Simulation summary

r2SCAN+rVV10 predicts that a (1 3 0) slab of BaAuInS3 (Cmcm, #63) has an ionization energy of 4.69 eV. hybrid DFT (HSE06) gives LiZn2InS4 (I-4, #82) a computed bandgap of 3.10 eV. DFT (r2SCAN) predicts that a (0001) slab of Sc3W8N16 (R-3m, #166) has an electron work function of 7.21 eV. DFT (r2SCAN) predicts that Al24SnGe4TcO48 (P2, #3) has a density ρ of 4.06 g/cm³, an energy above the convex hull of competing phases of 27 meV per atom and a crystal binding energy relative to isolated atoms of 6.11 eV per atom.